When the (211) surface of Ni2B (I4/mcm) is calculated with the study of adsorption in HSE06 (starting from r²SCAN's structures), the C adsorption energy (HSE06) is 2.319 eV, the CH3 adsorption energy (HSE06) is 0.32 eV and the ΔE_ads(C) − ΔE_ads(CH3) (HSE06) is 2.00 eV.
When the chalcopyrite silver gallium disulfide (110) surface is calculated with the study of adsorption in HSE06 (starting from r²SCAN+rVV10's structures), the C adsorption energy (HSE06) is 4.99 eV.
When the Mg2WPd9 (001) surface (#123) is calculated with the study of adsorption in HSE06 (starting from r²SCAN's structures), the C adsorption energy (HSE06) is 2.605 eV, the CH3 adsorption energy (HSE06) is 1.02 eV and the ΔE_ads(C) − ΔE_ads(CH3) (HSE06) is 1.58 eV.
When the BaIrZn2 (100) surface (#63) is calculated with the study of adsorption in HSE06 (starting from r²SCAN's structures), the C adsorption energy (HSE06) is 3.14 eV, the O adsorption energy (HSE06) is -0.79 eV and the ΔΔE_ads(C − O) from HSE06 hybrid DFT is 3.936 eV.
When the Pd3Se (112) surface (#63) is calculated with the study of adsorption in HSE06 (starting from r²SCAN's structures), the C adsorption energy (HSE06) is 2.979 eV, the CH3 adsorption energy (HSE06) is 1.17 eV and the ΔE_ads(C) − ΔE_ads(CH3) (HSE06) is 1.81 eV.
We ran the study of adsorption in HSE06 (starting from r²SCAN+rVV10's structures) on the K2NaAlAs2 (010) surface (#72) and found that its C adsorption energy (HSE06) is 5.50 eV.
We ran the study of adsorption in HSE06 (starting from r²SCAN's structures) on the (111) facet of Li2O (dilithium oxide) (#225) and found that its C adsorption energy (HSE06) is 5.35 eV.